PBEsol+SOC gives rock salt GaTe a near-Fermi-level density of states (DOS, window half-width ≈ 0.2 eV) of 0.388 states/eV per atom and an average electron speed at the Fermi level of 11.66 10⁵ m/s.